Calculated properties

Within HSE06 ΔSCF on r²SCAN geometries, a Zn atom (neighbours O at 1.89 and 1.98 Å; H at 1.69 and 1.73 Å; nearest metal Zn at 2.95 Å; 1.69 Å from the defect) at an O vacancy holding two H (charge 0; as two H on metals; the missing O was bonded to 1 Ga and 2 Zn; nearest metals Zn at 1.7 Å, Ga at 2.2 Å, Zn at 2.6 Å, Zn at 3.3 Å and Ga at 3.7 Å) in InGaZnO4 in a low-density amorphous state at 5.53 g/cm³ (remark: not checked against measurements; a learned potential made the glass; includes a lasting rearrangement of the glass) is found to have a ΔEB(Zn 2p) with respect to the pristine-film Zn average of 0.08 eV.